First-principles data

Compound & Space group & Theory & Largest atomic moment [μB] & Magnetisation [T] \\
\hline
Zn₂NiCo₂Se₅ & #20 & r²SCAN & 2.28 & 0.00 \\